DFT results

r2SCAN+rVV10 gives the (001) surface of BaLa2O4 (space group Pnma) an adsorption energy of H2O by the try's functional of -1.15 eV.
r2SCAN predicts that Li4Mn3Ni3O16W2(010) surface (space group Cm, No. 8) has an adsorption energy of H2O by the try's functional of -0.83 eV, an adsorption energy of NH3 by the try's functional of -1.17 eV and an adsorption energy of H2O less that of NH3 by the try's functional of 0.34 eV.
r2SCAN+rVV10 predicts that the (101) surface of CuHg2GaSe4 (space group I-42m) has an adsorption energy of H2O by the try's functional of -0.65 eV.
r2SCAN+rVV10 gives the (100) surface plane of hafnon (hafnium silicate) (slab: large) an adsorption energy of H2O by the try's functional of -1.27 eV.